Calculated properties

compound	space group	system	functional	remark	result
Tl$_2$Fe$_2$Cl$_7$	Cm	-	HSE06	-	calculated band gap 2.4 eV
La$_2$NiAuC	P4/mmm	-	r2SCAN	-	field gradient Vzz (Au) -4.64 ×10²¹ V/m²; field gradient's asymmetry (Au) 0.00; quadrupole coupling size (Au) 61.4 MHz; highest NQR line (Au) 30.7 MHz
tetragonal HfSiS(001) grown on cubic Cu$_3$VS$_4$(100)	-	-	r2SCAN+rVV10	this method failed a lab check: work of separation	work of separation 0.38 J/m²
MnRh$_4$ZnGa$_2$	P4/mmm	-	r2SCAN + spin-orbit coupling	-	magnetic anisotropy constant 0.053 MJ/m³; magnetic anisotropy energy 0.036 meV per magnetic atom
TiCu$_2$Al/AlGaSb$_2$(001) interface	-	-	r2SCAN with HSE06 band edges	this method failed its lab check	electron barrier 0.47 eV; hole barrier 0.38 eV
Ni$_6$Rh$_2$Pt	C2/m	-	r2SCAN + spin-orbit coupling	-	magnetic anisotropy constant 0.85 MJ/m³; magnetic anisotropy energy 0.072 meV per magnetic atom; magnetic anisotropy field 2.7 T; magnetic hardness parameter 1.31; bound on the energy product 125 kJ/m³
AuGeSb$_2$	I$\bar{4}$2d	-	r2SCAN+rVV10	-	field gradient Vzz (Au) 8.22 ×10²¹ V/m²; field gradient's asymmetry (Au) 0.00; quadrupole coupling size (Au) 109 MHz; highest NQR line (Au) 54.4 MHz
Zn$_2$In$_2$S$_5$	P6$_3$mc	-	r2SCAN + spin-orbit coupling	The undoped crystal's own electrons and holes change the coefficient by 10 μV/K or more up to 10¹⁹ per cm³ at 600 K and up to 10¹⁹ at 900 K, and the second set's often at heavier doping and lower temperature too. Those values, of which some even have their sign reversed, hang on the gap, and on giving electrons and holes the same relaxation time. r2SCAN usually makes a gap too narrow. HSE06 gives these bands a gap of 0.85 eV	undoped conductivity over relaxation time (c, 300 K) 0.0011 ×10¹⁸ per Ω m s; undoped conductivity over relaxation time (c, 600 K) 0.094 ×10¹⁸ per Ω m s
rhombohedral Sc4CoRhCu2	R-3m, #166	-	r2SCAN + spin-orbit coupling	-	magnetic anisotropy constant -0.11 MJ/m³; magnetic anisotropy energy -0.089 meV per magnetic atom
Mn$_3$FeN	Cmmm	-	r2SCAN + spin-orbit coupling	-	magnetic anisotropy constant 0.13 MJ/m³; magnetic anisotropy energy 0.012 meV per magnetic atom
orthorhombic calcium difluoride	-	electrons as charge carriers	HSE06 + spin-orbit coupling	-	highest power factor over relaxation time (with a coefficient of at least 100 microvolt per K, 600 K) 8.5 ×10¹⁰ W/(m K² s); highest power factor over relaxation time (with a coefficient of at least 100 microvolt per K, 900 K) 16 ×10¹⁰ W/(m K² s)
RbCuIrCl$_6$	C2	-	r2SCAN+rVV10	-	field gradient Vzz (Ir) 3.90 ×10²¹ V/m²; field gradient's asymmetry (Ir) 0.77; quadrupole coupling size (Ir) 77.0 MHz; highest NQR line (Ir) 42.2 MHz